First-principles data

formula & system & theory & remark & mean BEC of Nb [e] & mean BEC of Hf [e] & mean BEC of Ca [e] & mean BEC of O [e] \\
\hline
Ca+Nb co-substituted HfO$_2$ with the tetragonal P42/nmc structure (cation-site fractions: 3.12% Ca, 6.25% Nb) & stress-free, Hf$_{29}$Nb$_2$CaO$_{64}$ SQS supercell, one configuration & r²SCAN+rVV10 & the tetragonal cell is distorted, and is tetragonal only on average & 6.27 & 5.28 & 2.51 & -2.63 \\